Calculations on Ti substituting for Cu at the (211) twin boundary in θ-CuAl2 (solute coverage 1.36 atoms/nm²) with RPBE (remark: not checked against measurements; may include another fault beside the boundary; a lower, rearranged form isn't counted) yield a segregation energy from the same sort of site in bulk CuAl2 (negative if bound) (most stable site) of -0.62 eV.